{"compound": "amorphous GaZnO_x (Ga/Zn = 1/2)", "system": "Zn atom (bonded to 4 O at 1.92 to 2.02 Å) (the higher in coupling of 2 such), defect-free quenched configuration #1", "method": "r2SCAN with semicore states", "remark": "such values missed their lab check; a learned potential made the glass", "⁶⁷Zn quadrupolar coupling constant C_Q [MHz]": 18.6}
{"compound": "low-density amorphous structure of InGaZnO4 at 4.75 grams per cubic centimetre", "system": "Zn atom (bonded to 4 O; to 3 O without the defect; 3.01 Å from the defect) at interstitial H (charge +1; as a hydroxyl; nearest metals In at 2.6 Å, In at 2.7 Å, Zn at 3.0 Å, Zn at 3.6 Å and Zn at 3.8 Å)", "method": "r2SCAN meta-GGA", "remark": "such values missed their lab check; a learned potential made the glass", "⁶⁷Zn quadrupolar coupling constant C_Q [MHz]": -45.1, "quadrupole asymmetry parameter η": 0.29}
{"compound": "amorphous In-Ga-Zn oxide (In:Ga:Zn = 1:1:2)", "system": "Zn atom (bonded to 4 O; 2.47 Å from the defect) at an O vacancy holding two H (charge +2; as one H on metal and a hydroxyl; the missing O was bonded to 2 In and 2 Zn; nearest metals Zn at 1.8 Å, In at 2.1 Å, In at 2.4 Å, Zn at 3.0 Å and Ga at 3.4 Å)", "method": "r2SCAN meta-GGA", "remark": "such values missed their lab check; a learned potential made the glass", "⁶⁷Zn quadrupolar coupling constant C_Q [MHz]": -16.5, "quadrupole asymmetry parameter η": 0.36}
{"compound": "amorphous phase of In-Ga-Zn-O with 5:1:6 cation stoichiometry", "system": "Zn atom (bonded to 5 O at 1.98 to 2.45 Å), defect-free quenched configuration #4", "method": "r2SCAN meta-GGA", "remark": "such values missed their lab check; a learned potential made the glass; the sign means little, as η is near 1", "⁶⁷Zn quadrupolar coupling constant C_Q [MHz]": -22.4, "quadrupole asymmetry parameter η": 0.93}
{"compound": "amorphous phase of In-Ga-Zn-O with 1:1:4 cation stoichiometry", "system": "Zn atom (bonded to 4 O; 2.59 Å from the defect) at interstitial H (charge +1; as a hydroxyl; nearest metals Zn at 2.3 Å, Zn at 2.4 Å, Zn at 2.4 Å, Zn at 2.6 Å and Zn at 2.7 Å)", "method": "HSE06 on r2SCAN geometries", "remark": "such values missed their lab check; a learned potential made the glass; includes a lasting rearrangement of the glass", "⁶⁷Zn quadrupolar coupling constant C_Q [MHz]": 27.9}
{"compound": "amorphous InZnO_x (In/Zn = 1/1)", "system": "Zn atom (bonded to 4 O; 3.53 Å from the defect) at an O vacancy (charge +2; the missing O was bonded to 1 In and 3 Zn; nearest metals Zn at 2.0 Å, Zn at 2.2 Å, Zn at 2.5 Å, In at 2.6 Å and Zn at 3.4 Å)", "method": "HSE06 on r2SCAN geometries", "remark": "such values missed their lab check; a learned potential made the glass", "⁶⁷Zn quadrupolar coupling constant C_Q [MHz]": 18.0}
{"compound": "amorphous In-Ga-Zn oxide (In:Ga:Zn = 3:1:1)", "system": "Zn atom (bonded to 4 O; to 5 O without the defect; 2.21 Å from the defect) at an O vacancy (charge +2; the missing O was bonded to 1 In and 3 Zn; nearest metals Zn at 2.2 Å, Zn at 2.6 Å, In at 2.7 Å, Zn at 2.7 Å and Zn at 3.3 Å)", "method": "r2SCAN meta-GGA", "remark": "such values missed their lab check; a learned potential made the glass", "⁶⁷Zn quadrupolar coupling constant C_Q [MHz]": 31.6, "quadrupole asymmetry parameter η": 0.72}
{"compound": "amorphous phase of In-Ga-Zn-O with 4:2:3 cation stoichiometry", "system": "Zn atom (bonded to 3 O and 1 H; to 4 O without the defect; 2.04 Å from the defect) at an O vacancy holding one H (charge -1; as H on metal; the missing O was bonded to 1 In, 1 Ga and 2 Zn; nearest metals Ga at 1.7 Å, Zn at 2.1 Å, In at 2.5 Å, Zn at 2.9 Å and Zn at 3.5 Å)", "method": "r2SCAN meta-GGA", "remark": "such values missed their lab check; a learned potential made the glass; it may ionize in a larger cell; metals trap two of the electrons, and in HSE06 such forms are almost never as stable as charge +1", "⁶⁷Zn quadrupolar coupling constant C_Q [MHz]": -40.8, "quadrupole asymmetry parameter η": 0.62}
{"compound": "amorphous In-Ga-Zn oxide (In:Ga:Zn = 1:3:6)", "system": "Zn atom (bonded to 4 O; to 5 O without the defect; 3.94 Å from the defect) at interstitial H (charge -1; as H on metal; nearest metals Zn at 1.7 Å, In at 1.8 Å, In at 2.7 Å, Zn at 3.3 Å and In at 3.4 Å)", "method": "r2SCAN meta-GGA", "remark": "such values missed their lab check; a learned potential made the glass; usually not the lowest form at this charge; the sign means little, as η is near 1", "⁶⁷Zn quadrupolar coupling constant C_Q [MHz]": 17.8, "quadrupole asymmetry parameter η": 0.92}
{"compound": "amorphous InZnO_x (In/Zn = 1/2)", "system": "Zn atom (bonded to 4 O; 3.68 Å from the defect) at interstitial H (charge -1; as a hydroxyl; nearest metals Zn at 2.3 Å, Zn at 2.4 Å, Zn at 2.5 Å, In at 2.8 Å and Zn at 3.0 Å)", "method": "HSE06 on r2SCAN geometries", "remark": "such values missed their lab check; a learned potential made the glass; metals trap two of the electrons, and in HSE06 such forms are almost never as stable as charge +1", "⁶⁷Zn quadrupolar coupling constant C_Q [MHz]": 28.6}
{"compound": "amorphous InZnO_x (In/Zn = 1/5)", "system": "Zn atom (bonded to 4 O at 1.89 to 2.05 Å), defect-free quenched configuration #2", "method": "LAK on r2SCAN geometries", "remark": "such values missed their lab check; a learned potential made the glass", "⁶⁷Zn quadrupolar coupling constant C_Q [MHz]": -27.8}
{"compound": "amorphous InZnO_x (In/Zn = 2/1)", "system": "Zn atom (neighbours O at 1.99, 2.02 and 2.04 Å; H at 1.62 Å; nearest metal In at 2.90 Å; 1.62 Å from the defect) at an O vacancy holding one H (charge +1; as H on metal; the missing O was bonded to 3 In and 1 Zn; nearest metals Zn at 1.8 Å, In at 2.1 Å, In at 2.3 Å, In at 2.6 Å and In at 3.4 Å)", "method": "r2SCAN meta-GGA", "remark": "such values missed their lab check; a learned potential made the glass; the sign means little, as η is near 1", "⁶⁷Zn quadrupolar coupling constant C_Q [MHz]": -20.5, "quadrupole asymmetry parameter η": 0.94}
{"compound": "amorphous phase of In-Ga-Zn-O with 1:3:2 cation stoichiometry", "system": "Zn atom (bonded to 4 O at 1.96 to 2.03 Å), defect-free quenched configuration #4", "method": "r2SCAN with semicore states", "remark": "such values missed their lab check; a learned potential made the glass", "⁶⁷Zn quadrupolar coupling constant C_Q [MHz]": 18.6}
{"compound": "amorphous In-Zn oxide (In:Zn = 1:3)", "system": "Zn atom (neighbours O at 1.95, 2.00 and 2.05 Å; H at 1.69 Å; nearest metal Zn at 2.93 Å; 1.69 Å from the defect) at interstitial H (charge -1; as H on metal; nearest metals Zn at 1.7 Å, In at 1.9 Å, Zn at 2.6 Å, Zn at 2.8 Å and Zn at 3.2 Å)", "method": "HSE06 on r2SCAN geometries", "remark": "such values missed their lab check; a learned potential made the glass; usually not the lowest form at this charge", "⁶⁷Zn quadrupolar coupling constant C_Q [MHz]": 16.2, "quadrupole asymmetry parameter η": 0.89}
{"compound": "amorphous phase of In-Ga-Zn-O with 3:1:2 cation stoichiometry", "system": "Zn atom (neighbours O at 2.05, 2.11, 2.18, 2.23 and 2.26 Å; H at 1.80 Å; nearest metal Zn at 2.86 Å; 1.77 Å from the defect) at an O vacancy holding one H (charge +1; as H on metal; the missing O was bonded to 2 In and 2 Zn; nearest metals Zn at 1.8 Å, In at 2.1 Å, In at 2.5 Å, Zn at 2.6 Å and In at 3.1 Å)", "method": "HSE06 on r2SCAN geometries", "remark": "such values missed their lab check; a learned potential made the glass; the sign means little, as η is near 1", "⁶⁷Zn quadrupolar coupling constant C_Q [MHz]": 10.2, "quadrupole asymmetry parameter η": 0.98}
{"compound": "amorphous In-Ga-Zn oxide (In:Ga:Zn = 2:1:3)", "system": "Zn atom (bonded to 4 O; 3.57 Å from the defect) at an O vacancy (charge 0; the missing O was bonded to 1 In, 1 Ga and 2 Zn; nearest metals Ga at 1.7 Å, In at 1.9 Å, Zn at 2.0 Å, Zn at 2.6 Å and Ga at 2.8 Å)", "method": "LAK on r2SCAN geometries", "remark": "such values missed their lab check; a learned potential made the glass; it may ionize in a larger cell", "⁶⁷Zn quadrupolar coupling constant C_Q [MHz]": 26.8}
{"compound": "amorphous GaZnO_x (Ga/Zn = 1/5)", "system": "Zn atom (bonded to 5 O at 1.95 to 2.31 Å), defect-free quenched configuration #2", "method": "r2SCAN with semicore states", "remark": "such values missed their lab check; a learned potential made the glass; the sign means little, as η is near 1", "⁶⁷Zn quadrupolar coupling constant C_Q [MHz]": -13.5}
{"compound": "amorphous In-Ga-Zn oxide (In:Ga:Zn = 2:1:2)", "system": "Zn atom (bonded to 4 O; 3.04 Å from the defect) at interstitial H (charge +1; as a hydroxyl; nearest metals In at 2.6 Å, In at 2.7 Å, Zn at 2.7 Å, Zn at 2.8 Å and Zn at 3.0 Å)", "method": "LAK on r2SCAN geometries", "remark": "such values missed their lab check; a learned potential made the glass", "⁶⁷Zn quadrupolar coupling constant C_Q [MHz]": -22.1}